Computed values

We ran DFT (r2SCAN) on KMn(SeO4)2 in P-1 and found that its nearest-neighbour bond length d(Se–O) is 1.61 Å, its nearest-neighbour bond length d(Mn–O) is 1.91 Å and its nearest-neighbour bond length d(K–O) is 2.79 Å.
When pyrite-type rhodium diselenide in Pa-3 is calculated with DFT (r2SCAN), the nearest-neighbour bond length d(Rh–Se) is 2.51 Å.
When delafossite palladium cobaltate in R-3m is calculated with DFT (r2SCAN), the nearest-neighbour bond length d(Co–O) is 1.89 Å and the nearest-neighbour bond length d(Pd–O) is 2.00 Å.
We ran r²SCAN+rVV10 on BaDyCuTe3 in Cmcm and found that its nearest-neighbour bond length d(Cu–Te) is 2.64 Å, its nearest-neighbour bond length d(Dy–Te) is 3.01 Å and its nearest-neighbour bond length d(Ba–Te) is 3.45 Å.